compound  space group  case  method  remark  formation energy E_f [eV]
MgV2Ga4  I4/mmm  neutral Mg vacancy, 28-atom cell, from the pure elements  hybrid DFT (HSE06)  doubtful: it includes the strain energy of another functional's geometry  0.11
Sn5Cu6Au  Pm  neutral point defect Sn_Cu (next to 1 Au, 2 Cu and 5 Sn), 24-atom cell, from the pure elements  DFT (r2SCAN)  -  0.65
GaAl2As3  Pm  neutral Al-on-As antisite (site 6 of 6), 24-atom cell, from the pure elements  PBEsol+D3  doubtful: it includes the strain energy of another functional's geometry  3.23
ZnLaSi  I4_1md  neutral point defect H_i, 30-atom cell, from the pure elements  BEEF-vdW  doubtful: it includes the strain energy of another functional's geometry  -0.56